Simulation summary

monoclinic Hf₅VC₆ (space group C2/m, #12)
functional: DFT (PBEsol)
E_f: -0.88 eV per atom

tetragonal Ni₂PdAl (space group P4/mmm, #123)
functional: DFT (r2SCAN)
E_f: -0.46 eV per atom

tetragonal K₅PtAuO₂ (space group P4/mmm, #123)
functional: hybrid DFT (HSE06)
remark: doubtful: it includes the strain energy of another functional's geometry
E_f: -0.76 eV per atom

triclinic InPS₃Se (space group P1, #1)
functional: hybrid DFT (HSE06)
E_f: -0.43 eV per atom